Calculated properties

| compound | symmetry | system | theory | remark | result |
|---|---|---|---|---|---|
| TiSi₂ | No. 63 | Ir at the Ti position | RPBE on r²SCAN geometries | not checked against measurements | solution energy of Ir relative to bulk Ir and bulk Ti 2.20 eV |
| Ta₂AlC | No. 194 | Mn at the C position | r2SCAN | not checked against measurements | solution energy of Mn relative to bulk Mn and diamond 6.24 eV |
| an extra Ge atom in amorphous Ti42Si8N50 | - | relaxed from the largest voids, mean over sites | RPBE on r²SCAN geometries | not checked against measurements; a learned potential made the glass; an estimate, as the glass settled further at some sites; the glass settled further at some sites | incorporation energy with respect to bulk Ge 0.95 eV |
| IrO₂ | No. 136 | Sc at the Ir position | r2SCAN | not checked against measurements | solution energy of Sc relative to bulk Sc and bulk Ir -6.73 eV |
| TaSi₂ | No. 180 | H interstitial, H absorbed from H₂ gas into its preferred site, coordinated to 2 Si and 2 Ta | r2SCAN | not checked against measurements | energy of solution ΔE_sol (ZPE not included) 1.01 eV; E_sol (with ZPE) 1.07 eV |
| added P atom in a-Ni₅₀Ta₅₀ | - | relaxation started from the biggest holes in the network, averaged over sites | PBEsol on r²SCAN geometries | not checked against measurements; a learned potential made the glass | incorporation energy with respect to bulk P -1.65 eV; transition-state solution energy for the easiest hop, relative to bulk phosphorus -0.47 eV |
| an extra Au atom in amorphous Ta4N | - | relaxed from the largest voids, mean over sites | PBEsol on r²SCAN geometries | not checked against measurements; a learned potential made the glass | incorporation energy with respect to bulk Au -0.52 eV |
| Hf₂Si₂O₅N₂ with an amorphous structure | - | one Ar atom, energetically preferred site in one glass model, centered 3.1 Å from the nearest atom of the unperturbed network, closest approach Ar–O at 3.12 Å | PBE0-D3(BJ) on r²SCAN+rVV10 geometries | not checked against measurements; a learned potential made the glass | solution energy E_sol (gas-phase reference, negative = bound) -0.30 eV |